Computed values

Calculations on the ligand transfer F* + HBr → Br* + HF, which hands Br to the added Al atom (originally bonded to 5 F) on α-AlF₃(01-12) with one extra AlF₃ formula unit (1.92 nm² surface cell) with transition-state theory on RPBE//r2SCAN+rVV10 (remark: r2SCAN+rVV10 missed its lab check on barriers; the barrier may be largely the molecule's release from another site) yield a log10(rate/s⁻¹) per free site, from the gas at 1 Torr and 150 °C of -8.1, a log10(rate/s⁻¹) per free site, from the gas at 1 Torr and 250 °C of -6.1, a log10(rate/s⁻¹) per free site, from the gas at 1 Torr and 350 °C of -4.7, a log10 of the unimolecular rate constant in s⁻¹ at 150 °C, adsorbed state to transition state of 0.2, a log10 of the unimolecular rate constant in s⁻¹ at 250 °C, adsorbed state to transition state of 2.7 and a log10 of the unimolecular rate constant in s⁻¹ at 350 °C, adsorbed state to transition state of 4.5.